Simulation summary

Q: What does MACE-MPA-0 (machine-learned potential) give for InAlWO₆ (P3̄1c, no. 163) (under biaxial strain of +3% in the (0001) plane)?
A: The volume is 12 Å³ per atom.

Task: estimate the HSE06 result for NiSn (P6₃/mmc, no. 194).
Answer: theoretical band gap 0.0 eV

Q: What does r²SCAN give for TiWGeSi₃ (P4mm, no. 99)?
A: The resistivity times mean free path, ρλ (along c) is 20.69 10⁻¹⁶ Ω m².

Q: What does PET-MAD-S 1.6 (machine-learned potential) give for KIrS₂ (P3̄m1, no. 164)?
A: The lowest optical phonon at the zone centre (negative if imaginary) is 92.67 cm⁻¹.

Task: estimate the sX-LDA result for Ag₂Ga₂STe₃ (C2, no. 5) (P = 1.5 GPa).
Answer: theoretical smallest direct gap 1.403 eV

Q: What does optB88-vdW give for Ta₂MoAsP₂ (Amm2, no. 38)?
A: The density of states within about 0.2 eV of the Fermi level is 0.467 states/eV per atom.

Task: estimate the r2SCAN+D3(BJ) result for Be₂Zn₂Se₃S (Cm, no. 8).
Answer: lowest optical phonon at the zone centre (negative if imaginary) 65.55 cm⁻¹, mean electronic relative permittivity 5.811 and long-wavelength refractive index (mean over directions) 2.411

Q: What does r²SCAN give for Ge (I4/mmm, no. 139)?
A: The density is 6.454 g/cm³, the mean distance to the nearest neighbour is 2.907 Å, the lattice constant a is 3.499 Å, the lattice constant c is 3.052 Å and the mean distance from the Ge site to its 10 nearest neighbours is 2.936 Å.
In the lab, Ge (diamond cubic, Fd-3m) shows a density of 5.36 g/cm³.

Q: What does PBEsol give for Cd₄SrO₅ (I4/m, no. 87)?
A: The electron effective mass is 0.18 electron masses.

Task: estimate the r2SCAN+D3(BJ) result for TiPt₂S₃Se₃ (P3m1, no. 156) (under biaxial strain of -4.5% in the (0001) plane).
Answer: lowest optical phonon at the zone centre (negative if imaginary) 16.23 cm⁻¹

Task: estimate the HSE06 result for Ag2In2SeS3 (C2) (+0.5% biaxial strain in the (001) plane).
Answer: theoretical band gap 1.4 eV

Task: estimate the AM05 result for Mg₃AuAg₂ (P4/mmm, no. 123).
Answer: formation energy -0.4 eV per atom

Task: estimate the rVV10 result for BiSb₃S₄F₄ (Pm, no. 6) (remark: doubtful).
Answer: hole mass (harmonic mean over directions) 0.848 m_e

Q: What does r2SCAN+rVV10 give for HfMoS₃Te (P3m1, no. 156) (under biaxial strain of -0.8% in the (0001) plane)?
A: The strain normal to the (0001) plane is 0.346 %.

Task: estimate the LDA result for galena (PbS) (Fm-3m) (+1% biaxial strain in the (111) plane).
Answer: energy relative to the unstrained cell 1.102 meV/atom and mean in-plane stress, positive in tension 0.785 GPa

Task: estimate the sX-LDA result for ZrTiPt₂Si₂ (P4̄m2, no. 115).
Answer: theoretical band gap 1.2 eV

Task: estimate the r²SCAN result for GaAl₅PAs₅ (P3m1, no. 156) (under biaxial strain of -1.2% in the (0001) plane).
Answer: static dielectric constant 10

Task: estimate the r²SCAN result for Ba2LaFeO6 (Fm-3m) (remark: not the ground state).
Answer: largest spin moment on one atom 2.567 μB

Q: What does r²SCAN give for Fe₂Cu₃ (I4/mmm, no. 139) (remark: without LO-TO splitting)?
A: The highest zone-center phonon is 260 cm⁻¹.

Q: What does DD-RSH-CAM give for BaAl₂O₄ (Ama2, no. 40) ((001) in-plane biaxial strain of +2%, no out-of-plane cell relaxation)?
A: The theoretical smallest direct gap is 7.668 eV.
In experiments on unstrained BaAl2O4 (P63), the band gap is 5.8 eV (approximate).

Task: estimate the LDA result for Rh2CuAl (P4/mmm).
Answer: formation energy -0.5 eV per atom

Task: estimate the GLLB-SC result for Cs2RbAsF6 (Fm-3m).
Answer: theoretical smallest direct gap 7.298 eV

Q: What does r²SCAN give for RbCuO₂ (Cmcm, no. 63)?
A: The lowest optical phonon at the zone centre (negative if imaginary) is 69.37 cm⁻¹.

Q: What does rVV10 give for MnPd₂O₆ (P3̄1m, no. 162)?
A: The theoretical band gap is 0.6 eV.